Calculated properties

| compound | space group | theory | computed minimum vertical gap between the valence and conduction bands [eV] |
|---|---|---|---|
| CoHBO$_3$ | Cc | r2SCAN meta-GGA | 2.07 |